{"compound": "mercury beryllium telluride (HgBe4Te5)", "space_group": "I-4, No. 82", "method": "r²SCAN+rVV10", "magnetic moment [Bohr magnetons per atom]": 0.00}
{"compound": "yttrium magnesium zirconium nitride (YMgZr3N5)", "space_group": "C2/m, No. 12", "method": "DFT (PBEsol)", "magnetic moment [Bohr magnetons per atom]": 0.00}
{"compound": "Cu2MgSiTeSe3", "space_group": "Cm, No. 8", "method": "r2SCAN meta-GGA", "E_form [eV per atom]": -0.56}
{"compound": "ZnAl2P2S", "space_group": "Pmn21", "method": "a search for surface states (r²SCAN)", "calculated part of the energy gap Eg taken up by surface states [eV]": 0.09, "calculated in-gap extent of occupied surface states above the bulk VBM [eV]": 0.00, "calculated in-gap extent of unoccupied surface states below the bulk CBM [eV]": 0.09}
{"compound": "GdYBi22As8Te24", "space_group": "P1, No. 1", "method": "HSE06 hybrid DFT", "calculated bandgap energy [eV]": 0.58}
{"compound": "K2Ba5Nb8O26", "space_group": "Cm", "method": "r2SCAN meta-GGA", "calculated density [g/cc]": 5.44, "energy above the lowest-energy combination of other phases [meV per atom]": 30, "E_coh [eV per atom]": 6.39}
{"compound": "intermetallic Ho2Ni2Al", "space_group": "Immm, No. 71", "method": "r2SCAN meta-GGA", "cell volume per atom [Å³/atom]": 18.2}
{"compound": "MoCrAl3Si", "space_group": "C2", "method": "r2SCAN meta-GGA", "mean energy for a set of vacant lattice sites [eV]": 1.96}
{"compound": "lead magnesium selenide (Pb2MgSe3)", "space_group": "P2_1/m, No. 11", "method": "r²SCAN+rVV10", "E_form [eV per atom]": -0.90}
{"compound": "V12Ni8GeSi3", "space_group": "R-3m, No. 166", "method": "r2SCAN meta-GGA", "cell volume per atom [Å³/atom]": 12.6}
{"compound": "intermetallic Nd3Ni2In2Sn5", "space_group": "Cmmm, No. 65", "system": "(010) surface, without spin polarization", "method": "r2SCAN meta-GGA", "surface formation energy [J m-2]": 0.88}
{"compound": "thulium nickel silicide (Tm2Ni3Si5)", "space_group": "Ibam, No. 72", "system": "(101) surface", "method": "RPBE", "E_ads(O) from RPBE [eV]": -0.97, "E_ads(N) from RPBE [eV]": -0.54, "ΔE_N* − ΔE_O* (RPBE) [eV]": 0.42}